| Formula | Space group | Method | Remark | Highest zone-center phonon [cm-1] |
|---|---|---|---|---|
| Ba4O3F2 | C2/m | PET-OMAD-S (machine-learned potential) | without LO-TO splitting | 360 |
| CdSc3O | Pm-3m | PBEsol | without LO-TO splitting | 466 |